First-principles data

LaAcBa2O4I2 (space group No. 8) by HSE06 → mass density 5.866 g/cc, mean NN distance 2.661 Å, lattice constant a 12.30 Å, cell length b 12.25 Å, c-axis lattice parameter 7.810 Å, interaxial angle β in the conventional cell 112.9 deg